rev-vdW-DF2 predicts that the reaction Cu(C2H5)* → Cu* + C2H5* on Al/Cu-terminated η2-CuAl(001) (axes b < c < a) has a Cu-C separation at the saddle point for the dissociating bond of 3.34 angstrom, a magnitude of the imaginary frequency at the transition state in the rigid-slab approximation of 54 cm^-1, a net adsorbate charge at the transition state from Bader analysis of -1.26 e and a change in forward activation energy on including zero-point energy of 0.00 eV.